Relaxed structures from a DFT study of these cases:
- a 2-atom Al cluster on bare RuAl(110)
- a single Al adatom on bare RuAl(110)
- a 3-atom Al cluster on bare RuAl(110)
- a 4-atom Al cluster on bare RuAl(110)
- a 5-atom Al cluster on bare RuAl(110)
- a 6-atom Al cluster on bare RuAl(110)

They can include metastable forms and reference structures, such as a clean host or a free molecule. Learned potentials proposed many of the starting structures, and made any amorphous part.

A slab (Al38Ru32), relaxed in PBEsol with the first 32 atoms held:
70
Lattice="11.9071 0 0 -5.9535 8.4196 0 0 0 24.8" pbc="T T F"
Al 1.488 0 2
Al 4.465 0 2
Al 7.442 0 2
Al 10.419 0 2
Ru 0 2.105 2
Ru 2.977 2.105 2
Ru 5.954 2.105 2
Ru 8.93 2.105 2
Al -1.488 4.21 2
Al 1.488 4.21 2
Al 4.465 4.21 2
Al 7.442 4.21 2
Ru -2.977 6.315 2
Ru 0 6.315 2
Ru 2.977 6.315 2
Ru 5.954 6.315 2
Ru 0 0 4.105
Ru 2.977 0 4.105
Ru 5.954 0 4.105
Ru 8.93 0 4.105
Al -1.488 2.105 4.105
Al 1.488 2.105 4.105
Al 4.465 2.105 4.105
Al 7.442 2.105 4.105
Ru -2.977 4.21 4.105
Ru 0 4.21 4.105
Ru 2.977 4.21 4.105
Ru 5.954 4.21 4.105
Al -4.465 6.315 4.105
Al -1.488 6.315 4.105
Al 1.488 6.315 4.105
Al 4.465 6.315 4.105
Al -1.498 8.41 6.144
Ru 0.024 2.107 6.188
Ru 2.987 2.099 6.188
Ru 5.928 2.108 6.165
Ru 8.918 2.095 6.182
Al -1.525 4.211 6.209
Al 1.526 4.221 6.186
Al 4.467 4.218 6.182
Al 7.449 4.207 6.193
Ru -2.981 6.307 6.209
Ru -0.003 6.308 6.217
Ru 2.979 6.333 6.203
Ru 5.957 6.308 6.214
Al -4.448 8.409 6.22
Al 1.464 8.415 6.208
Al 4.475 8.415 6.186
Al -1.472 2.137 8.153
Al 1.536 2.092 8.231
Al 7.348 2.086 8.172
Ru 8.943 0.041 8.348
Ru 0.026 4.221 8.276
Ru 3.02 4.22 8.324
Ru 5.964 4.242 8.267
Al -4.424 6.314 8.308
Al -1.529 6.252 8.341
Al 4.448 6.314 8.335
Al 1.505 6.36 8.291
Ru -2.885 8.416 8.34
Ru -0.11 8.408 8.303
Al 4.475 2.149 8.351
Ru 5.938 8.41 8.357
Ru 8.859 4.13 8.48
Al 1.55 0.068 10.179
Al 7.294 0.219 10.194
Al -1.276 3.978 10.245
Al 1.548 4.154 10.182
Al 10.434 0.45 10.254
Al 8.547 2.502 10.52

A slab (Al38Ru32), relaxed in PBEsol with the first 32 atoms held:
70
Lattice="11.9071 0 0 -5.9535 8.4196 0 0 0 24.8" pbc="T T F"
Al 1.488 0 2
Al 4.465 0 2
Al 7.442 0 2
Al 10.419 0 2
Ru 0 2.105 2
Ru 2.977 2.105 2
Ru 5.954 2.105 2
Ru 8.93 2.105 2
Al -1.488 4.21 2
Al 1.488 4.21 2
Al 4.465 4.21 2
Al 7.442 4.21 2
Ru -2.977 6.315 2
Ru 0 6.315 2
Ru 2.977 6.315 2
Ru 5.954 6.315 2
Ru 0 0 4.105
Ru 2.977 0 4.105
Ru 5.954 0 4.105
Ru 8.93 0 4.105
Al -1.488 2.105 4.105
Al 1.488 2.105 4.105
Al 4.465 2.105 4.105
Al 7.442 2.105 4.105
Ru -2.977 4.21 4.105
Ru 0 4.21 4.105
Ru 2.977 4.21 4.105
Ru 5.954 4.21 4.105
Al -4.465 6.315 4.105
Al -1.488 6.315 4.105
Al 1.488 6.315 4.105
Al 4.465 6.315 4.105
Al 4.482 0.006 6.136
Al 1.465 4.207 6.115
Al 7.442 0.013 6.196
Ru 0.009 2.089 6.205
Ru 2.975 2.107 6.203
Ru 5.948 2.124 6.206
Ru 8.935 2.103 6.212
Al -1.457 4.199 6.218
Al 4.461 4.214 6.225
Al 7.427 4.202 6.211
Ru -2.957 6.298 6.189
Ru 0.005 6.321 6.188
Ru 2.948 6.318 6.16
Ru 5.959 6.305 6.206
Al -4.468 8.41 6.238
Al 4.47 8.411 6.19
Ru 5.904 0.027 8.243
Al -4.391 6.325 8.222
Al 4.347 6.271 8.169
Ru 8.95 0.032 8.275
Al 1.487 2.014 8.308
Al -1.416 2.088 8.291
Al 7.401 2.084 8.31
Al 4.44 2.179 8.311
Ru 0.127 4.213 8.345
Ru 2.814 4.216 8.268
Ru 8.926 4.159 8.34
Al -1.447 6.276 8.272
Al 1.474 6.414 8.329
Ru -2.84 8.416 8.276
Ru 5.886 8.318 8.444
Ru 5.951 4.268 8.467
Al -1.417 4.197 10.156
Al 4.125 4.261 10.25
Al -4.218 8.388 10.168
Al 7.58 4.316 10.346
Al 5.647 6.707 10.395
Al 5.806 4.763 12.118

A slab (Al38Ru32, net moment 2.5 μB), relaxed in r2SCAN+rVV10 with the first 32 atoms held:
70
Lattice="11.9071 0 0 -5.9535 8.4196 0 0 0 24.8" pbc="T T F"
Al 1.488 0 2
Al 4.465 0 2
Al 7.442 0 2
Al 10.419 0 2
Ru 0 2.105 2
Ru 2.977 2.105 2
Ru 5.954 2.105 2
Ru 8.93 2.105 2
Al -1.488 4.21 2
Al 1.488 4.21 2
Al 4.465 4.21 2
Al 7.442 4.21 2
Ru -2.977 6.315 2
Ru 0 6.315 2
Ru 2.977 6.315 2
Ru 5.954 6.315 2
Ru 0 0 4.105
Ru 2.977 0 4.105
Ru 5.954 0 4.105
Ru 8.93 0 4.105
Al -1.488 2.105 4.105
Al 1.488 2.105 4.105
Al 4.465 2.105 4.105
Al 7.442 2.105 4.105
Ru -2.977 4.21 4.105
Ru 0 4.21 4.105
Ru 2.977 4.21 4.105
Ru 5.954 4.21 4.105
Al -4.465 6.315 4.105
Al -1.488 6.315 4.105
Al 1.488 6.315 4.105
Al 4.465 6.315 4.105
Al -1.498 8.41 6.142
Ru 0.026 2.107 6.197
Ru 2.985 2.099 6.192
Ru 5.93 2.109 6.168
Ru 8.918 2.097 6.189
Al -1.524 4.21 6.209
Al 1.529 4.221 6.191
Al 4.468 4.219 6.184
Al 7.445 4.208 6.196
Ru -2.98 6.307 6.212
Ru -0.001 6.309 6.221
Ru 2.976 6.335 6.208
Ru 5.956 6.309 6.216
Al -4.447 8.409 6.223
Al 1.46 8.418 6.209
Al 4.476 8.417 6.187
Al -1.474 2.135 8.154
Al 1.541 2.088 8.233
Al 7.345 2.084 8.17
Al 4.476 2.151 8.326
Ru 0.027 4.218 8.293
Ru 3.024 4.222 8.35
Ru 5.96 4.241 8.286
Al -1.53 6.242 8.325
Al -4.423 6.315 8.293
Al 4.451 6.318 8.316
Al 1.503 6.359 8.286
Ru -0.116 8.405 8.322
Ru 8.938 0.041 8.362
Ru -2.876 8.415 8.36
Ru 5.939 8.409 8.378
Ru 8.858 4.126 8.493
Al 1.551 0.037 10.183
Al 7.297 0.225 10.199
Al -1.278 3.965 10.249
Al 1.54 4.165 10.192
Al 10.429 0.448 10.259
Al 8.56 2.489 10.512

A slab (Al38Ru32), relaxed in RPBE with the first 32 atoms held:
70
Lattice="11.9071 0 0 -5.9535 8.4196 0 0 0 24.8" pbc="T T F"
Al 1.488 0 2
Al 4.465 0 2
Al 7.442 0 2
Al 10.419 0 2
Ru 0 2.105 2
Ru 2.977 2.105 2
Ru 5.954 2.105 2
Ru 8.93 2.105 2
Al -1.488 4.21 2
Al 1.488 4.21 2
Al 4.465 4.21 2
Al 7.442 4.21 2
Ru -2.977 6.315 2
Ru 0 6.315 2
Ru 2.977 6.315 2
Ru 5.954 6.315 2
Ru 0 0 4.105
Ru 2.977 0 4.105
Ru 5.954 0 4.105
Ru 8.93 0 4.105
Al -1.488 2.105 4.105
Al 1.488 2.105 4.105
Al 4.465 2.105 4.105
Al 7.442 2.105 4.105
Ru -2.977 4.21 4.105
Ru 0 4.21 4.105
Ru 2.977 4.21 4.105
Ru 5.954 4.21 4.105
Al -4.465 6.315 4.105
Al -1.488 6.315 4.105
Al 1.488 6.315 4.105
Al 4.465 6.315 4.105
Ru 0.023 2.109 6.24
Ru 2.987 2.098 6.241
Ru 5.931 2.107 6.219
Ru 8.917 2.096 6.235
Al 1.527 4.22 6.246
Al 4.464 4.218 6.239
Al -1.496 8.409 6.202
Al 4.475 8.418 6.244
Al -1.522 4.21 6.266
Al 7.447 4.207 6.252
Ru -2.981 6.307 6.266
Ru -0.002 6.305 6.27
Ru 2.978 6.334 6.257
Ru 5.956 6.312 6.265
Al -4.451 8.411 6.28
Al 1.464 8.415 6.269
Al -1.48 2.139 8.245
Al 1.54 2.091 8.331
Al 7.351 2.079 8.278
Ru 0.026 4.217 8.395
Ru 5.964 4.241 8.377
Al -1.532 6.24 8.45
Al -4.429 6.321 8.409
Al 4.455 6.319 8.435
Al 1.505 6.354 8.398
Ru -0.108 8.397 8.428
Ru 8.943 0.037 8.479
Al 4.479 2.144 8.454
Ru 3.022 4.223 8.459
Ru -2.887 8.414 8.468
Ru 5.936 8.417 8.484
Ru 8.856 4.129 8.631
Al 1.548 0.074 10.356
Al 7.284 0.23 10.368
Al 10.436 0.499 10.426
Al -1.248 3.926 10.421
Al 1.552 4.141 10.363
Al 8.492 2.539 10.725

A slab (Al38Ru32, net moment 1.9 μB), relaxed in r2SCAN+rVV10 with the first 32 atoms held:
70
Lattice="11.9071 0 0 -5.9535 8.4196 0 0 0 24.8" pbc="T T F"
Al 1.488 0 2
Al 4.465 0 2
Al 7.442 0 2
Al 10.419 0 2
Ru 0 2.105 2
Ru 2.977 2.105 2
Ru 5.954 2.105 2
Ru 8.93 2.105 2
Al -1.488 4.21 2
Al 1.488 4.21 2
Al 4.465 4.21 2
Al 7.442 4.21 2
Ru -2.977 6.315 2
Ru 0 6.315 2
Ru 2.977 6.315 2
Ru 5.954 6.315 2
Ru 0 0 4.105
Ru 2.977 0 4.105
Ru 5.954 0 4.105
Ru 8.93 0 4.105
Al -1.488 2.105 4.105
Al 1.488 2.105 4.105
Al 4.465 2.105 4.105
Al 7.442 2.105 4.105
Ru -2.977 4.21 4.105
Ru 0 4.21 4.105
Ru 2.977 4.21 4.105
Ru 5.954 4.21 4.105
Al -4.465 6.315 4.105
Al -1.488 6.315 4.105
Al 1.488 6.315 4.105
Al 4.465 6.315 4.105
Al 4.486 0.007 6.14
Al 1.466 4.209 6.113
Al 7.438 0.015 6.199
Ru 0.01 2.089 6.21
Ru 2.977 2.108 6.206
Ru 5.946 2.127 6.211
Ru 8.935 2.1 6.219
Al -1.454 4.199 6.221
Al 4.457 4.217 6.226
Al 7.429 4.203 6.211
Ru -2.956 6.298 6.196
Ru 0.004 6.322 6.191
Ru 2.95 6.323 6.165
Ru 5.96 6.305 6.215
Al -4.466 8.409 6.239
Al 4.468 8.412 6.191
Al -4.387 6.325 8.222
Al 4.343 6.271 8.167
Ru 5.906 0.032 8.273
Ru 8.946 0.041 8.299
Al 1.488 2.007 8.297
Al -1.408 2.097 8.283
Al 7.396 2.091 8.296
Al 4.437 2.188 8.301
Ru 2.807 4.219 8.286
Al -1.442 6.269 8.262
Al 1.476 6.421 8.308
Ru -2.837 8.415 8.294
Ru 0.138 4.217 8.365
Ru 8.928 4.158 8.359
Ru 5.95 4.273 8.484
Ru 5.884 8.312 8.465
Al -1.417 4.197 10.161
Al -4.224 8.407 10.174
Al 4.128 4.259 10.257
Al 7.581 4.289 10.358
Al 5.668 6.675 10.389
Al 5.81 4.747 12.117

A slab (Al38Ru32), relaxed in RPBE with the first 32 atoms held:
70
Lattice="11.9071 0 0 -5.9535 8.4196 0 0 0 24.8" pbc="T T F"
Al 1.488 0 2
Al 4.465 0 2
Al 7.442 0 2
Al 10.419 0 2
Ru 0 2.105 2
Ru 2.977 2.105 2
Ru 5.954 2.105 2
Ru 8.93 2.105 2
Al -1.488 4.21 2
Al 1.488 4.21 2
Al 4.465 4.21 2
Al 7.442 4.21 2
Ru -2.977 6.315 2
Ru 0 6.315 2
Ru 2.977 6.315 2
Ru 5.954 6.315 2
Ru 0 0 4.105
Ru 2.977 0 4.105
Ru 5.954 0 4.105
Ru 8.93 0 4.105
Al -1.488 2.105 4.105
Al 1.488 2.105 4.105
Al 4.465 2.105 4.105
Al 7.442 2.105 4.105
Ru -2.977 4.21 4.105
Ru 0 4.21 4.105
Ru 2.977 4.21 4.105
Ru 5.954 4.21 4.105
Al -4.465 6.315 4.105
Al -1.488 6.315 4.105
Al 1.488 6.315 4.105
Al 4.465 6.315 4.105
Al 4.481 0.006 6.195
Al 1.467 4.206 6.172
Ru -2.959 6.298 6.243
Ru 0.005 6.319 6.24
Ru 2.952 6.317 6.214
Al 4.467 8.412 6.249
Al 7.443 0.014 6.252
Ru 0.009 2.087 6.258
Ru 2.975 2.106 6.255
Ru 5.948 2.127 6.256
Ru 8.935 2.107 6.264
Al -1.459 4.2 6.279
Al 4.459 4.214 6.283
Al 7.431 4.205 6.27
Ru 5.958 6.306 6.264
Al -4.466 8.409 6.298
Al -4.391 6.328 8.325
Al 4.345 6.269 8.276
Ru 5.91 0.026 8.357
Ru 8.947 0.038 8.395
Al 1.484 2.003 8.41
Al -1.415 2.096 8.389
Al 7.398 2.091 8.406
Al 4.443 2.18 8.411
Ru 2.818 4.209 8.388
Al -1.443 6.269 8.371
Al 1.478 6.41 8.431
Ru -2.843 8.414 8.401
Ru 0.124 4.211 8.476
Ru 8.924 4.161 8.469
Ru 5.951 4.27 8.609
Ru 5.884 8.314 8.582
Al -1.418 4.199 10.33
Al -4.206 8.393 10.342
Al 4.108 4.246 10.419
Al 7.585 4.317 10.525
Al 5.64 6.698 10.566
Al 5.788 4.741 12.328
